Simulation summary

1. Ru(0001) at a terrace loading of 1.0 F/nm², etch step *RuO2 + *F → RuO2F(g) (the Ru is an adatom, and takes F from the terrace), simulation cell with a 1.01 nm² cross-section parallel to the surface: rev-vdW-DF2//r²SCAN+rVV10 (remark: not checked against measurements) ΔE_r for forming the adsorbed products, before they desorb -0.28 eV
2. atomic H adsorbed on dried amorphous SiO2, with strained, exposed Si and 1.4 free OH per nm², areal density of adsorbates: 0.69 nm⁻²: r²SCAN+rVV10 (remark: this method missed its lab check; one small patch, and a learned potential made the glass; the surface is metastable, as it has a lower form; a bond of the surface opens) binding energy to the surface (negative if bound) -1.53 eV, adsorption energy referenced to half a gas-phase H₂ molecule 0.81 eV
3. a-InGaZnO₄ model prepared by cooling at 270 K/ps, O atom (bonded to 2 In and 2 Zn; 2.85 Å from the defect) at interstitial H (charge +1; as a hydroxyl; nearest metals Zn at 2.3 Å, In at 2.6 Å, Ga at 2.6 Å, Zn at 2.7 Å and In at 3.0 Å): r²SCAN (remark: such values missed their lab check; a learned potential made the glass) C_Q (e²qQ/h) of ¹⁷O 2.35 MHz, electric field gradient asymmetry parameter 0.39
4. interstitially N-doped Σ9 (114)[11̄0] symmetric tilt GB of bcc Mo, one N per 0.21 nm² of grain boundary, 0 K tensile test along the boundary normal without Poisson contraction, 36-site bicrystal, smallest width 4.5 Å, boundary separation 14 Å, strain referenced to the pristine bicrystal length, tensile positive: r²SCAN normal stress under 0% tensile strain -3.6 GPa, normal stress under 3% tensile strain 8.6 GPa, normal stress under 6% tensile strain 18.1 GPa, normal stress under 9% tensile strain 25.2 GPa, normal stress under 12% tensile strain 30.6 GPa, normal stress under 12.75% tensile strain 31.6 GPa